Calculated properties

LDA on r2SCAN+rVV10 geometries predicts that a free-standing (100) film of 6 cation layers cut from polar orthorhombic (Pca21) HfO2 (polar axis c, 1×2 cell, bare, doped with 1 Y for Hf and 1 interstitial H per 51 Å² cell, dopants in the second cation layer) (remark: not checked against measurements; includes a move of the H to the surface) has an Y solution energy with bixbyite Y2O3 and H2O as sources and monoclinic HfO2 as sink of -1.051 eV per Y and a change in E_vac(dopant side) − E_vac(far side) due to doping of -1.51 eV.
one-shot HSE06 on r2SCAN+rVV10 orbitals and geometries gives an antipolar o-Hf0.5Zr0.5O2 (001) film (Pbca, freestanding, 6 cation layers thick) (indexed on the 10.0 × 5.2 × 5.1 Å cell, Hf and Zr in alternate planes, clean, 2 Y-for-Hf substitution and 1 O vacancy per surface cell of 53 Å², dopants in the middle layers) (remark: not checked against measurements; includes a rearrangement of a face) a dissolution energy of bixbyite Y2O3 with displaced host cations forming monoclinic HfO2 of 0.230 eV per Y.